Simulation summary

Formula; System; Method; Remark; Closest bonding distance of adsorbate F to surface Ta [Å]
atomic F adsorbed on bare cubic TaN(100), distorted; adsorbate loading of 0.65 per nm²; vdW-DF2; "distant slab atoms move, so it may depend on the cell's size; the thin slab distorts; the surface is metastable, as it has a lower form"; 1.95
HF on the bare tantalum (110) surface; associative (non-dissociative) adsorption at 0.81 nm⁻²; rev-vdW-DF2; at best metastable, as a reacted form is lower in r2SCAN+rVV10; 2.40